Calculated properties

Within PBEsol ΔSCF on r2SCAN+rVV10 geometries, a surface C atom (bonded to 3 H, and to C of the adsorbate; 1.6 Å above the adsorbate-free surface's top heavy atom) beside reacted EtCOOH (turned into C4H9O2 (with CH3 from the slab, on Si)) on amorphous SiO2 with 4.1 Si-CH3 groups/nm² (at a coverage of 0.69/nm²) (remark: its lab check passed, but had no case like this; one small patch, and a learned potential made the glass; other products may be lower) is found to have a core-level C 1s binding energy (from the vacuum level of the adsorbate-free surface, calibrated to one measured line) of 289.90 eV.